First-principles data

Cs2SnI6 (Fm-3m)
functional: PBE0
remark: the highest polar mode's
frequency of the q = 0 transverse optical mode: 163 cm⁻¹